At the r2SCAN+rVV10 level, monolayer MoSSe stacked on monolayer SnS₂ shows an interlayer binding energy of 14.86 meV Å⁻², a van der Waals gap of 3.492 angstrom and an interface dipole of -0.023 eV.
At the r2SCAN+rVV10 level, monolayer PtSSe stacked on monolayer PdS₂ shows an interlayer binding energy of 15.85 meV Å⁻², a van der Waals gap of 3.267 angstrom and an interface dipole of 0.053 eV.
According to r2SCAN+rVV10, ZrSe3 on Cu2WS4 has an interlayer binding energy of 13.31 meV Å⁻², a van der Waals gap of 3.39 angstrom and an interface dipole of -0.071 eV.
According to r2SCAN+rVV10, monolayer GaSe stacked on monolayer antimonene has an interlayer binding energy of 11.12 meV Å⁻², a van der Waals gap of 3.757 angstrom and an interface dipole of -0.053 eV.